DFT-r2SCAN gives the technetium manganese boride Tc2MnB3 (Cmcm, #63) a growth of the moments for 1% more volume of 1.24 %.